Simulation summary

adsorbate-free Si0.5Ge0.5(001)-(2×1) with its in-plane lattice constrained to that of Si (−2.0%), reaction PH3(g) → PH2* + H* (dissociative adsorption) at the two atoms of one dimer (bare Si and bare Si), 2.36 nm² cell by transition-state theory on rev-vdW-DF2//r2SCAN+rVV10 (remark: r2SCAN+rVV10 missed its lab check on barriers; one random arrangement of the alloy) -> log10 k_ads→TS (k in s⁻¹) at 800 °C 8.8, log10 k_ads→TS (k in s⁻¹) at 1000 °C 9.4
clean silicon (001) surface with a 2×1 reconstruction, reaction Si3H8(g) → Si3H7* + H* (dissociative adsorption) at neighbouring atoms of two dimers in one row (bare Si and bare Si), 2.36 nm² cell by transition-state theory on r2SCAN+rVV10 (remark: this method missed its lab check on barriers) -> log10 k_ads→TS (k in s⁻¹) at 800 °C 10.9, log10 k_ads→TS (k in s⁻¹) at 1000 °C 11.1
OH-terminated α-quartz SiO2(0001) (geminal silanols, 9.7 OH/nm²), etch step (*O)SiF3 + HCl(g) + H2O(g) → *OH + H2O(g) + SiClF3(g) (HCl breaking the last Si-O back bond, with H2O as the proton's relay; once the site has reacted with 1 HF), 1.44 nm² cell by transition-state theory on HSE06-D3(BJ)//r2SCAN+rVV10 (remark: r2SCAN+rVV10 missed its lab check on barriers; a proton is already shared or passed in the adsorbed state; the products lie above the transition state) -> log10 of the elementary-step rate constant in s⁻¹ from the adsorbed state at T = 25 °C -12.8, log10 of the elementary-step rate constant in s⁻¹ from the adsorbed state at T = 250 °C -2.5, log10 of the elementary-step rate constant in s⁻¹ from the adsorbed state at T = 600 °C 3.0
β-Si3N4(0001) with 6.0 OH and 6.0 NH per nm², etch step (*N)2(*NH)SiF + HF(g) + HF(g) → (*N)(*NH)SiF2 + *NH + HF(g) (HF breaking the Si-N back bond (to *N), with a second HF as the proton's relay), 1.50 nm² cell by transition-state theory on HSE06-D3(BJ)//r2SCAN+rVV10 (remark: r2SCAN+rVV10 missed its lab check on barriers; the surface is metastable, as it has a lower form) -> log10 of the elementary-step rate constant in s⁻¹ from the adsorbed state at T = 25 °C -6.9, log10 of the elementary-step rate constant in s⁻¹ from the adsorbed state at T = 250 °C 1.2, log10 of the elementary-step rate constant in s⁻¹ from the adsorbed state at T = 600 °C 5.4